First-principles data

Crystal & Space group & System & Method & Remark & N(E) within ~0.2 eV of E$_{F}$ [states/eV per atom] \\
\hline
CaZn$_{2}$GaAl & #44 & (100) face, 10.2 Å film & HSE06 & doubtful & 0.320 \\
Sc$_{4}$PS$_{4}$ & #87 & (110) face, 17.3 Å film & HSEsol & - & 0.251 \\